When the reaction Ru(cyclo[CH2CHCHCHCHCH])(PhEt)* → Ru(PhEt)* + cyclo[CH2CHCHCHCHCH]* on Ru(10-15) (PhEt: ethylbenzene) is calculated with optB88-vdW//rev-vdW-DF2 (remark: the same calculation in rev-vdW-DF2 missed its lab check; the barrier may be far too high, as the path may not begin at the reactant's lowest pose; no saddle, as the path falls straight to the products), the maximum energy along the proposed reaction path, relative to the adsorbed reactant is 0.36 eV.

When gaseous BH(NH3) (name: amminehydridoboron) is calculated with binary-encounter-Bethe (BEB) theory on Hartree-Fock orbitals with an ωB97M-V threshold (remark: not checked against measurements; a ground state's spin is unsure), the 8 eV total electron ionisation (EI) cross-section is 0.645 Å², the 10 eV total electron ionisation (EI) cross-section is 1.51 Å², the 12 eV total electron ionisation (EI) cross-section is 2.20 Å², the 15 eV total electron ionisation (EI) cross-section is 3.05 Å², the 20 eV total electron ionisation (EI) cross-section is 4.13 Å² and the 30 eV total electron ionisation (EI) cross-section is 5.73 Å².